Computed values

the study of a defect (r2SCAN, against HSE06's band edges) predicts that Na on Ga's site in ZnGaAsS in R3m has a defect's formation energy in mid-gap, under the growth that favours it of 2.38 eV.

r²SCAN predicts that a Heusler Ni$_{2}$ZrIn(110) slab in Fm$\bar{3}$m (without spin polarization) has a surface energy of 1.6 J/m².

r²SCAN gives Ti11O18 in P1 a formation energy of -3.2 eV per atom.

HSE predicts that RbDySe4 in P4/nbm (remark: 4f levels left out) has a calculated least direct gap of 2.09 eV.

GGA-PBEsol gives Ti2Te in Pnma a shear modulus of 61 GPa and a Young's modulus of 156 GPa.

r2SCAN+rVV10 predicts that LiBa2Zn16 in R3m has a volume of 17 Å³ per atom.

r2SCAN+rVV10 gives the (10-12) surface of KSnSb in P63mc (remark: may be polar) a surface energy of 0.6 J/m².

r2SCAN+rVV10 gives CuHg$_{2}$BS$_{4}$ in I$\bar{4}$ a share of the equilibrium shape on {001} of 0.0 %.

r2SCAN+U predicts that PbNi$_{7}$Ta$_{16}$O$_{48}$ in P$\bar{1}$ has a density of 8.50 g/cm³ and an energy above competing phases of 31 meV/atom.

r²SCAN gives a SrGaP(011) slab in Pnma a work function of 2.2 eV.

r²SCAN predicts that the (100) surface of Pb3V2O8 in P21/c has an ionization potential of 5.8 eV.

r²SCAN gives a Zn$_{2}$Sn$_{2}$As$_{3}$P(20$\bar{1}$) slab in C2 (remark: may be polar) a surface energy of 0.8 J/m².

a calculation of effective masses (r2SCAN on HSE06+D3's structure, without spin-orbit coupling) gives Cu2ZnGeSe2S2 in Pmn21 a holes' distance to the next band at their edge of 0.23 eV.

r²SCAN predicts that KCrO2 in P63/mmc has a formation energy of -2.1 eV per atom.

RPBE predicts that the (101) surface of Er3NiSn2 in Pnma has an adsorption energy of O by RPBE of -3.48 eV, an adsorption energy of CO by RPBE of -2.56 eV and an adsorption energy of O less that of CO by RPBE of -0.92 eV.

r²SCAN predicts that La6ZnSi2 in Immm has a bulk modulus of 37 GPa.

r²SCAN predicts that Hf6Co16Ge7 in Fm-3m has a net magnetic moment of 0.0 μB per atom.

r²SCAN gives an YFeB$_{2}$(011) slab in Pnma a work function of 2.2 eV.

r2SCAN+U gives Y$_{7}$Mn$_{8}$VTe$_{8}$O$_{48}$ in P$\bar{1}$ a formation energy of -2.2 eV per atom.

r²SCAN gives a Sr$_{16}$TiGe$_{15}$O$_{48}$(110) slab in Fm$\bar{3}$m (remark: may be polar) a surface energy of 1.6 J/m².

a hydrogen-like model (on r2SCAN's band mass) gives interstitial H in CoSbS in P213 (remark: a hydrogen-like estimate) a defect's donor level, below the conduction-band bottom of 0.06 eV and a defect's deepest level, from the nearer band edge of 0.06 eV.

r²SCAN predicts that an alpha′-Ag$_{3}$In(111) slab in Pm$\bar{3}$m has a work function of 4.4 eV.

r²SCAN predicts that Dy2Sc3S6 in C2/m has a shear modulus of 55 GPa and a Young's modulus of 135 GPa.

r2SCAN+rVV10 predicts that a ScAuGe(0001) slab in P6$_{3}$mc has a surface energy of 1.5 J/m².

r2SCAN+rVV10 gives the neutral point defect V$_\text{Te}$ in Mg$_{3}$TeSe$_{2}$ in Cc (Te-rich chemical potentials) a formation energy of 3.9 eV.

r²SCAN predicts that Na$_{2}$HgO$_{2}$ in I4/mmm has an electronic permittivity by r2SCAN of 3.45.

r2SCAN+U gives sarcopside-type Ni$_{3}$(PO$_{4}$)$_{2}$ in P2$_{1}$/c (remark: the magnetic order is undecided) a largest atomic moment of 1.72 μB, a magnetisation of 0.17 T and a lead of parallel spins over the best other order of -5 meV per magnetic atom.

r²SCAN gives a ScVO$_{4}$(112) slab in Cmcm an ionization potential of 7.6 eV.

r²SCAN gives Mn$_{3}$TeO$_{6}$ in R$\bar{3}$ a shear modulus of 49 GPa and a Young's modulus of 130 GPa.

HSE gives MgBe$_{2}$N$_{2}$ in P$\bar{3}$m1 a calculated least direct gap of 6.60 eV.

r2SCAN, from the Fermi surface predicts that W2CuAl5 in P4/mmm has a mean plasma frequency of 2.06 eV.

r2SCAN+rVV10 predicts that Ba$_{3}$SbAs in P2$_{1}$/c has a density of 4.96 g/cm³, an energy above competing phases of 28 meV/atom and a cohesive energy of 3.80 eV/atom.